According to DFT-r2SCAN, the (101) surface of LaRhSb [Pnma] has a work function φ of 2.69 eV.